{"compound": "ScAgGe", "space_group": "P-6m2", "system": "(11-20) surface, 6.5 Å film", "method": "r2SCAN", "calculated band gap [eV]": 0.0}
{"compound": "Co6Ga5Ge", "space_group": "Cmmm, orthorhombic", "system": "(010) slab, 6.0 Å film", "method": "r2SCAN", "remark": "doubtful", "net magnetic moment [μB/atom]": 0.3}